First-principles data

According to r²SCAN, GdCuSn (P63mc) has an absolute value of eQV_zz/h at the copper nucleus of 4.28 MHz, a highest Cu NQR frequency of 2.14 MHz, an electric field gradient Vzz at Sn of 7.79 ×10²¹ V/m² and an asymmetry parameter η of the Sn EFG tensor of 0.02.

According to r2SCAN+rVV10, Cs2TaBr4F2 (C2/m) has an absolute value of eQV_zz/h at the tantalum nucleus of 1913 MHz, a highest Ta NQR frequency of 410 MHz, an electric field gradient Vzz at F of 2.04 ×10²¹ V/m² and an asymmetry parameter η of the F EFG tensor of 0.18.

At the r2SCAN+rVV10 level, K2YbCuCl6 (Fm-3m) shows an absolute value of eQV_zz/h at the copper nucleus of 2.14 MHz, a highest Cu NQR frequency of 1.07 MHz, an electric field gradient Vzz at Cl of 6.93 ×10²¹ V/m², an asymmetry parameter η of the Cl EFG tensor of 0.04, an absolute value of eQV_zz/h at the chlorine nucleus of 13.7 MHz and a highest Cl NQR frequency of 6.85 MHz.

According to r²SCAN, Mn4P6N12S (I-43m) has an absolute value of eQV_zz/h at the sulfur nucleus of 0.263 MHz and a highest S NQR frequency of 0.131 MHz.

According to r²SCAN, La2MgPdO6 (P21/c) has an absolute value of eQV_zz/h at the magnesium nucleus of 0.390 MHz and a highest Mg NQR frequency of 0.105 MHz.

At the r²SCAN level, RuCu2Zn5 (I4/mmm) shows an absolute value of eQV_zz/h at the copper nucleus of 7.12 MHz and a highest Cu NQR frequency of 3.56 MHz.

According to r²SCAN, La2Ni4GaSi (P-3m1) has an absolute value of eQV_zz/h at the gallium nucleus of 40.2 MHz, a highest Ga NQR frequency of 20.1 MHz, an electric field gradient Vzz at Si of 3.12 ×10²¹ V/m² and an asymmetry parameter η of the Si EFG tensor of 0.00.

At the r²SCAN level, La4NiIn (C2/c) shows an absolute value of eQV_zz/h at the indium nucleus of 139 MHz and a highest In NQR frequency of 21.8 MHz.

At the r2SCAN+U level, Cr2ZrSbO8 (Cmmm) shows an absolute value of eQV_zz/h at the zirconium nucleus of 43.9 MHz, a highest Zr NQR frequency of 13.0 MHz, an electric field gradient Vzz at Sb of 1.03 ×10²¹ V/m², an asymmetry parameter η of the Sb EFG tensor of 0.96, an absolute value of eQV_zz/h at the antimony nucleus of 13.6 MHz and a highest Sb NQR frequency of 3.61 MHz.

According to r²SCAN, Ti5ZnAl2 (I4/mmm) has an absolute value of eQV_zz/h at the aluminum nucleus of 6.67 MHz and a highest Al NQR frequency of 2.00 MHz.

At the r2SCAN+rVV10 level, CsInSnCl6 (P312) shows an absolute value of eQV_zz/h at the chlorine nucleus of 19.0 MHz and a highest Cl NQR frequency of 10.5 MHz.

At the r²SCAN level, SrTaO2N (C2221) shows an absolute value of eQV_zz/h at the tantalum nucleus of 1057 MHz and a highest Ta NQR frequency of 223 MHz.